Calculations on an isolated Cu adatom on the single-layer Co0.75Cu0.25/Co(0001) surface alloy with transition-state theory on r2SCAN+rVV10 with RPBE's prefactor (remark: not checked against measurements; the added element's arrangement is assumed) yield a hopping rate per path in the easiest direction at 25 °C of 4.8e+08 s⁻¹, a hopping rate per path in the easiest direction at 100 °C of 2.5e+09 s⁻¹, a hopping rate per path in the easiest direction at 250 °C of 1.6e+10 s⁻¹ and a hopping rate per path in the easiest direction at 400 °C of 4.4e+10 s⁻¹.

With transition-state theory on r2SCAN+rVV10, we obtain for an isolated Cu adatom on a pseudomorphic W monolayer on Ta(110) (remark: not checked against measurements; the added element's arrangement is assumed) a hopping rate per path in the easiest direction at 25 °C of 2.1e+06 s⁻¹, a hopping rate per path in the easiest direction at 100 °C of 3.3e+07 s⁻¹, a hopping rate per path in the easiest direction at 250 °C of 7.5e+08 s⁻¹ and a hopping rate per path in the easiest direction at 400 °C of 4.2e+09 s⁻¹.

Calculations on a single Cu adatom on two layers of pseudomorphic Pt on Ir(111) with transition-state theory on PBEsol with r2SCAN+rVV10's prefactor (remark: not checked against measurements; the added element's arrangement is assumed) yield a hopping rate per path in the easiest direction at 25 °C of 4.5e+09 s⁻¹, a hopping rate per path in the easiest direction at 100 °C of 1.6e+10 s⁻¹ and a hopping rate per path in the easiest direction at 250 °C of 6.7e+10 s⁻¹.

With transition-state theory on rev-vdW-DF2 with r2SCAN+rVV10's prefactor, we obtain for a single Cl atom adsorbed on clean orthorhombic NiSi(010) (Pnma axes, b shortest) (remark: the same calculation in r2SCAN+rVV10 missed its lab check on barriers; probably depends on the cell's size; the thin slab distorts; the surface is metastable, as it has a lower form) a hopping rate per path in the easiest direction at 25 °C of 2.4e+06 s⁻¹, a hopping rate per path in the easiest direction at 100 °C of 4.1e+07 s⁻¹, a hopping rate per path in the easiest direction at 250 °C of 1e+09 s⁻¹ and a hopping rate per path in the easiest direction at 400 °C of 6.2e+09 s⁻¹.

Calculations on a Ti adatom on Mo(110) with transition-state theory on RPBE with r2SCAN+rVV10's prefactor (remark: the same calculation in r2SCAN+rVV10 missed its lab check on barriers) yield a hopping rate per path in the easiest direction at 25 °C of 8.2e+06 s⁻¹, a hopping rate per path in the easiest direction at 100 °C of 1.1e+08 s⁻¹, a hopping rate per path in the easiest direction at 250 °C of 2e+09 s⁻¹ and a hopping rate per path in the easiest direction at 400 °C of 1e+10 s⁻¹.

Calculations on a Ti adatom on Ag(111) with transition-state theory on r2SCAN+rVV10 (remark: this method missed its lab check on barriers; only a scale, as the barrier is under 3 kT) yield a hopping rate per path in the easiest direction at 25 °C of 6.3e+11 s⁻¹, a hopping rate per path in the easiest direction at 100 °C of 7.7e+11 s⁻¹, a hopping rate per path in the easiest direction at 250 °C of 9.7e+11 s⁻¹ and a hopping rate per path in the easiest direction at 400 °C of 1.1e+12 s⁻¹.

With transition-state theory on rev-vdW-DF2 with r2SCAN+rVV10's prefactor, we obtain for an individual Zr adatom on monolayer graphene (remark: the same calculation in r2SCAN+rVV10 missed its lab check on barriers) a hopping rate per path in the easiest direction at 25 °C of 1400 s⁻¹, a hopping rate per path in the easiest direction at 100 °C of 140000 s⁻¹, a hopping rate per path in the easiest direction at 250 °C of 2.6e+07 s⁻¹ and a hopping rate per path in the easiest direction at 400 °C of 4.7e+08 s⁻¹.

Calculations on an isolated Mo adatom on 2 ML of pseudomorphic Mo on W(110) with transition-state theory on r2SCAN+rVV10 (remark: not checked against measurements; the added element's arrangement is assumed) yield a hopping rate per path in the easiest direction at 25 °C of 84 s⁻¹, a hopping rate per path in the easiest direction at 100 °C of 10000 s⁻¹, a hopping rate per path in the easiest direction at 250 °C of 2.5e+06 s⁻¹ and a hopping rate per path in the easiest direction at 400 °C of 5.2e+07 s⁻¹.

With transition-state theory on PBEsol with r2SCAN+rVV10's prefactor, we obtain for a single Mo adatom on one layer of pseudomorphic Zn on Cu(100) (remark: not checked against measurements; the adatom is metastable, as it's lower once it enters or rearranges the surface; the adatom is partly embedded, or the surface buckles under it; the added element's arrangement is assumed) a hopping rate per path in the easiest direction at 25 °C of 170000 s⁻¹, a hopping rate per path in the easiest direction at 100 °C of 4.5e+06 s⁻¹, a hopping rate per path in the easiest direction at 250 °C of 1.9e+08 s⁻¹ and a hopping rate per path in the easiest direction at 400 °C of 1.5e+09 s⁻¹.

With transition-state theory on r2SCAN+rVV10, we obtain for a single Ru adatom on Ru(0001) with 1/4 ML of adsorbed O (remark: not checked against measurements; the adatom is metastable, as it's lower once it enters or rearranges the surface; the slab's magnetism may be an artefact; the added element's arrangement is assumed; the prefactor is assumed, and may be tenfold off) a hopping rate per path in the easiest direction at 25 °C of 2500 s⁻¹, a hopping rate per path in the easiest direction at 100 °C of 240000 s⁻¹, a hopping rate per path in the easiest direction at 250 °C of 4.8e+07 s⁻¹ and a hopping rate per path in the easiest direction at 400 °C of 9.6e+08 s⁻¹.

Calculations on an isolated silicon adatom on TiN(111) with NH groups filling all nitrogen sites of the next growth layer with transition-state theory on r2SCAN+rVV10 (remark: this method missed its lab check on barriers; an idealized termination) yield a hopping rate per path in the easiest direction at 25 °C of 0.061 s⁻¹, a hopping rate per path in the easiest direction at 100 °C of 42 s⁻¹, a hopping rate per path in the easiest direction at 250 °C of 73000 s⁻¹ and a hopping rate per path in the easiest direction at 400 °C of 4.5e+06 s⁻¹.

With transition-state theory on RPBE with r2SCAN+rVV10's prefactor, we obtain for Cu adatom on bare WC(0001), W-terminated (remark: the same calculation in r2SCAN+rVV10 missed its lab check on barriers) a hopping rate per path in the easiest direction at 25 °C of 3.1e+09 s⁻¹, a hopping rate per path in the easiest direction at 100 °C of 1.2e+10 s⁻¹ and a hopping rate per path in the easiest direction at 250 °C of 5.4e+10 s⁻¹.

Calculations on an isolated Ru adatom on clean Ta-terminated θ-TaN(0001) with transition-state theory on r2SCAN+rVV10 with rev-vdW-DF2's prefactor (remark: this method missed its lab check on barriers; the program warned about an electronic state; the slab's magnetism may be an artefact) yield a hopping rate per path in the easiest direction at 25 °C of 1e+06 s⁻¹, a hopping rate per path in the easiest direction at 100 °C of 2e+07 s⁻¹, a hopping rate per path in the easiest direction at 250 °C of 5.8e+08 s⁻¹ and a hopping rate per path in the easiest direction at 400 °C of 3.8e+09 s⁻¹.

Calculations on an isolated Ru adatom on 2 ML of pseudomorphic Ru on Pt(111) with transition-state theory on RPBE with r2SCAN+rVV10's prefactor (remark: not checked against measurements; the added element's arrangement is assumed) yield a hopping rate per path in the easiest direction at 25 °C of 320 s⁻¹, a hopping rate per path in the easiest direction at 100 °C of 32000 s⁻¹, a hopping rate per path in the easiest direction at 250 °C of 6.3e+06 s⁻¹ and a hopping rate per path in the easiest direction at 400 °C of 1.2e+08 s⁻¹.

With transition-state theory on r2SCAN+rVV10, we obtain for a single Ru atom on pristine α-Al2O3(0001) (remark: this method missed its lab check on barriers; functionals disagree on its spin) a hopping rate per path in the easiest direction at 25 °C of 340000 s⁻¹, a hopping rate per path in the easiest direction at 100 °C of 8e+06 s⁻¹, a hopping rate per path in the easiest direction at 250 °C of 3e+08 s⁻¹ and a hopping rate per path in the easiest direction at 400 °C of 2.2e+09 s⁻¹.

With transition-state theory on PBEsol with r2SCAN+rVV10's prefactor, we obtain for a single Pd adatom on bare Si(100), with buckled dimers (p(2×2)) (remark: the same calculation in r2SCAN+rVV10 missed its lab check on barriers) a hopping rate per path in the easiest direction at 25 °C of 19 s⁻¹, a hopping rate per path in the easiest direction at 100 °C of 3100 s⁻¹, a hopping rate per path in the easiest direction at 250 °C of 990000 s⁻¹ and a hopping rate per path in the easiest direction at 400 °C of 2.4e+07 s⁻¹.

Calculations on a W adatom on Re(0001) with transition-state theory on PBEsol with r2SCAN+rVV10's prefactor (remark: the same calculation in r2SCAN+rVV10 missed its lab check on barriers) yield a hopping rate per path in the easiest direction at 25 °C of 860000 s⁻¹, a hopping rate per path in the easiest direction at 100 °C of 1.7e+07 s⁻¹, a hopping rate per path in the easiest direction at 250 °C of 4.8e+08 s⁻¹ and a hopping rate per path in the easiest direction at 400 °C of 3.1e+09 s⁻¹.

Calculations on one adsorbed Ru atom on the bare (110) surface of RuAl with transition-state theory on rev-vdW-DF2 (remark: the same calculation in r2SCAN+rVV10 missed its lab check on barriers; functionals disagree on its spin) yield a hopping rate per path in the easiest direction at 25 °C of 0.019 s⁻¹, a hopping rate per path in the easiest direction at 100 °C of 13 s⁻¹, a hopping rate per path in the easiest direction at 250 °C of 21000 s⁻¹ and a hopping rate per path in the easiest direction at 400 °C of 1.3e+06 s⁻¹.

Calculations on one adsorbed N atom on the bare (10-10) surface of GaN with transition-state theory on rev-vdW-DF2 with r2SCAN+rVV10's prefactor (remark: the same calculation in r2SCAN+rVV10 missed its lab check on barriers; the adatom is metastable, as it's lower once it enters or rearranges the surface) yield a hopping rate per path in the easiest direction at 25 °C of 2.5e-23 s⁻¹, a hopping rate per path in the easiest direction at 100 °C of 4.3e-16 s⁻¹, a hopping rate per path in the easiest direction at 250 °C of 7.7e-08 s⁻¹ and a hopping rate per path in the easiest direction at 400 °C of 0.0030 s⁻¹.

With transition-state theory on r2SCAN+rVV10, we obtain for a single Cu adatom on 4H-SiC(0001), with one H on each top Si atom (remark: this method missed its lab check on barriers; only a scale, as the barrier is under 3 kT) a hopping rate per path in the easiest direction at 25 °C of 1.8e+11 s⁻¹, a hopping rate per path in the easiest direction at 100 °C of 2.7e+11 s⁻¹, a hopping rate per path in the easiest direction at 250 °C of 4.3e+11 s⁻¹ and a hopping rate per path in the easiest direction at 400 °C of 5.5e+11 s⁻¹.

Calculations on one Cu adatom on strained Ti(0001) (ε_xx = ε_yy = +3%) with transition-state theory on r2SCAN+rVV10 with PBEsol's prefactor (remark: not checked against measurements; only a scale, as the barrier is under 3 kT) yield a hopping rate per path in the easiest direction at 25 °C of 1.7e+11 s⁻¹, a hopping rate per path in the easiest direction at 100 °C of 2.9e+11 s⁻¹, a hopping rate per path in the easiest direction at 250 °C of 5.1e+11 s⁻¹ and a hopping rate per path in the easiest direction at 400 °C of 7e+11 s⁻¹.

With transition-state theory on r2SCAN+rVV10 with PBEsol's prefactor, we obtain for a single Ru adatom on Rh(111) under 1.5% of biaxial tension (remark: not checked against measurements; functionals disagree on its spin; the slab's magnetism may be an artefact) a hopping rate per path in the easiest direction at 25 °C of 6e+09 s⁻¹, a hopping rate per path in the easiest direction at 100 °C of 2.2e+10 s⁻¹ and a hopping rate per path in the easiest direction at 250 °C of 1e+11 s⁻¹.

Calculations on a single W adatom supported on a WSe2 monolayer sheet with transition-state theory on HSE06//r2SCAN+rVV10 with r2SCAN+rVV10's prefactor (remark: the same calculation in r2SCAN+rVV10 missed its lab check on barriers; the adatom is metastable, as it's lower once it enters or rearranges the surface; only a scale, as the barrier is under 3 kT) yield a hopping rate per path in the easiest direction at 250 °C of 2.8e+11 s⁻¹ and a hopping rate per path in the easiest direction at 400 °C of 5.3e+11 s⁻¹.

Calculations on a Cu adatom on Al(111) with transition-state theory on PBEsol with r2SCAN+rVV10's prefactor (remark: the same calculation in r2SCAN+rVV10 missed its lab check on barriers; only a scale, as the barrier is under 3 kT) yield a hopping rate per path in the easiest direction at 25 °C of 1.3e+12 s⁻¹, a hopping rate per path in the easiest direction at 100 °C of 1.5e+12 s⁻¹, a hopping rate per path in the easiest direction at 250 °C of 1.7e+12 s⁻¹ and a hopping rate per path in the easiest direction at 400 °C of 1.9e+12 s⁻¹.